Simulation summary

Al5PAs3Sb (space group Imm2), Imm2 order with 40% unlike pairs by HSE06 => volume 23.6 Å³/atom
Sn₂ZrS₆, sheet by PBEsol => electron affinity 5.69 eV
RhCu₄Al₅ (space group C2/m), +4.5% biaxial strain in the (010) plane by r2SCAN => volume 14.7 Å³/atom
NaBi₂ (space group Fd3̄m) by MACE-MPA-0 (machine-learned potential) => formation energy -0.12 eV/atom
cobalt(II) niobate (space group C2/m) by r2SCAN (remark: doubtful: the run may have ended in a false, metastable or unconverged electronic or spin state) => hole mass (harmonic mean over directions) 8.993 m_e
xenon(IV) fluoride (space group I4/m), at 4 GPa by r²SCAN+D3(BJ)-ATM => hole mass (harmonic mean over directions) 2.176 m_e
Mg₃Pb₄S₃Se₄ (space group R3m), +1.12% shear strain between [11-20] and [0001] by LDA => calculated smallest direct gap 0.743 eV
Ba3SrMg4 (space group P4/mmm) by r²SCAN-L (remark: doubtful: it includes the strain energy of another functional's geometry) => formation energy -0.06 eV/atom